Simulation summary

InGa3VSb5 (R3m) was studied in WC, where its magnetic moment equals 0.21 Bohr magnetons per atom.
Within AM05, Mn2FeCoNi8 (Fmmm) (remark: not the ground state) is found to have a magnetic moment of 1.22 Bohr magnetons per atom.
ScRuCo2C (P4/mmm) (+1% biaxial strain in the (001) plane) was studied in HSE06, where its magnetic moment equals 0.51 Bohr magnetons per atom.
CrPb3SeTe3 (R3m) was studied in r²SCAN+rVV10, where its magnetic moment equals 0.50 Bohr magnetons per atom.